{"formula": "SrCaNBr", "sg": "No. 160", "xc": "BLYP+D3(BJ)", "volume per atom [A^3/atom]": 21.7}
{"formula": "Ca-Zn-Al compound CaZnAl", "sg": "No. 216", "xc": "PET-MAD-S 1.6 (machine-learned potential)", "lowest optical-branch frequency at the BZ center (negative for an imaginary mode) [1/cm]": 108.8}